Computed values

r²SCAN predicts that vacant O site near the boundary between non-crystalline SiO2 and non-crystalline InGaZnO4 (model 2) (0.4 Å into the amorphous SiO2 from interface 1) (remark: one site in one model; a metastable level in HSE06; includes a wider rearrangement of the stack; an unsure charge correction; the same calculation in HSE06 missed its lab check) has a transition level above valence band of amorphous InGaZnO4 (+2/+1) of 0.92 eV.

HISS predicts that C substituting for O, with H added, near the a-Al2O3/a-InGaZnO4 interface (3.5 Å into the amorphous InGaZnO4 from interface 2) (remark: one site in one model; a metastable level in HSE06; includes a wider rearrangement of the stack; an unsure charge correction; the same calculation in HSE06 missed its lab check) has a transition level above valence band of amorphous InGaZnO4 (+4/+3) of 1.72 eV.

HSE predicts that silicon on the hafnium site near the interface of a-HfO2 on a-InGaZnO4 (2.6 Å into the amorphous HfO2 from interface 1) (remark: one site in one model; a metastable level; includes a wider rearrangement of the stack; involves a charge at which the stack's own anions bond to each other; this method missed its lab check) has a transition level above valence band of amorphous InGaZnO4 (+2/+1) of 2.53 eV.